| compound | space group | case | theory | Seebeck coefficient at 300 K (doping 1e+18 per cm³) [μV/K] | Seebeck coefficient at 300 K (doping 1e+19 per cm³) [μV/K] | Seebeck coefficient at 300 K (doping 1e+20 per cm³) [μV/K] | Seebeck coefficient at 300 K (doping 1e+21 per cm³) [μV/K] |
|---|---|---|---|---|---|---|---|
| BaNb$_2$O$_3$(AsO$_4$)$_2$ | R$\bar{3}$m | holes | r²SCAN + spin-orbit coupling | 766 | 568 | 370 | 175 |